At the harmonic transition-state theory on optB88-vdW//rev-vdW-DF2 level, MoF6* dissociation into MoF5* and F* on Si-terminated Mo3Si(110) with 5.2 preadsorbed I atoms per nm² (in-plane cell area 1.35 nm²) (remark: the same calculation in rev-vdW-DF2 missed its lab check on clean surfaces' barriers; any barrier to entering the layer is left out; may be too fast, as any rise to the separated fragments isn't counted) shows a log10 of the probability of reaction per impinging gas molecule at 300 °C, provided the layer does not block it of 0.0.
According to harmonic transition-state theory on r2SCAN+rVV10//rev-vdW-DF2, O3* → O2* + O* on Cp-precovered Rh(211) (1.7 Cp/nm²) (in-plane cell area 1.78 nm²) (remark: the same calculation in rev-vdW-DF2 missed its lab check on clean surfaces' barriers; the search may have missed a lower arrangement of the layer; no saddle was found on the path; the slab's lower magnetic state isn't used) has a log10 of the probability of reaction per impinging gas molecule at 300 °C, provided the layer does not block it of 0.0.
According to harmonic transition-state theory on rev-vdW-DF2, CpRu(CO)2Et* → CpRu(CO)2(C2H4)* + H* on Ru(10-15) with 8.9 CO per nm² preadsorbed (in-plane cell area 1.69 nm²) (remark: this method missed its lab check on clean surfaces' barriers; any barrier to entering the layer is left out; may be too fast, as any rise to the separated fragments isn't counted) has a log10 of the probability of reaction per impinging gas molecule at 300 °C, provided the layer does not block it of 0.0.
At the harmonic transition-state theory on RPBE//rev-vdW-DF2 level, the conversion of adsorbed CH3OH to adsorbed CH3O plus adsorbed hydrogen on Ir(211) covered beforehand by 1.6 hfac per nm² (1.82 nm² cell, hfac: hexafluoroacetylacetonate) (remark: any barrier to entering the layer is left out) shows a log10 of the probability of reaction per impinging gas molecule at 300 °C, provided the layer does not block it of -2.7.
According to harmonic transition-state theory on RPBE//rev-vdW-DF2, CuCl* decomposition into Cu* + Cl* on aluminum-terminated θ-CuAl2(001) with 6.2 C2H5 per nm² already adsorbed (in-plane cell area 1.46 nm²) (remark: the layer has a lower arrangement that the search missed; the surface itself rearranges; any barrier to entering the layer is left out) has a log10 of the probability of reaction per impinging gas molecule at 300 °C, provided the layer does not block it of 0.0.
According to harmonic transition-state theory on RPBE//rev-vdW-DF2, the elementary step Mo(acac)3* → Mo(acac)2* + acac* on Mo(110) with 8.0 CO nm⁻² preadsorbed (1.75 nm² cell, acac: acetylacetonate) (remark: a lower path may have been missed; any barrier to entering the layer is left out; may be too fast, as any rise to the separated fragments isn't counted) has a log10 of the probability of reaction per impinging gas molecule at 300 °C, provided the layer does not block it of -39.8.
According to harmonic transition-state theory on RPBE//rev-vdW-DF2, the reaction Al(CH3)2Cl* → Al(CH3)2* + Cl* on Al-terminated γ-TiAl(110) precovered with 7.3 Br per nm² (1.37 nm² cell) (remark: the layer has a lower arrangement that the search missed; the surface itself rearranges; may include a further rebuilding of the surface; any barrier to entering the layer is left out; may be too fast, as any rise to the separated fragments isn't counted) has a log10 of the probability of reaction per impinging gas molecule at 300 °C, provided the layer does not block it of -9.2.
At the harmonic transition-state theory on r2SCAN+rVV10//rev-vdW-DF2 level, the reaction ScCp3* → Sc(cyclo[CCHCHCHCH])Cp2* + H* on Al/Sc-terminated Al3Sc(111) precovered with 2.5 (Cp) per nm² (in-plane cell area 2.03 nm²) (remark: the same calculation in rev-vdW-DF2 missed its lab check on clean surfaces' barriers; the surface itself rearranges; any barrier to entering the layer is left out; only an estimate, as no saddle converged; may be too fast, as any rise to the separated fragments isn't counted) shows a log10 of the probability of reaction per impinging gas molecule at 300 °C, provided the layer does not block it of -3.8.
According to harmonic transition-state theory on r2SCAN+rVV10//rev-vdW-DF2, Al(CH3)2Cl* → Al(CH3)Cl* + CH3* on F-precovered, Al-terminated Al3Ta(110) (15.1 F/nm²) (in-plane cell area 1.4 nm²) (remark: the same calculation in rev-vdW-DF2 missed its lab check on clean surfaces' barriers; the layer has a lower arrangement that the search missed; the saddle has no imaginary mode on a rigid slab; the surface itself rearranges; counts from the reactant's rearranged layer; the search may have missed a lower arrangement of the layer; may include a further rebuilding of the surface; any barrier to entering the layer is left out; may be too fast, as any rise to the separated fragments isn't counted) has a log10 of the probability of reaction per impinging gas molecule at 300 °C, provided the layer does not block it of -6.3.